Calculated properties

crystal & symmetry & method & computed energy gap [eV] & experimental value \\
\hline
zinc monoxide & P4$_{2}$/mnm & HSE06@PBE & 2.5 & ZnO (P63mc): band gap 3.37 eV (300 K) \\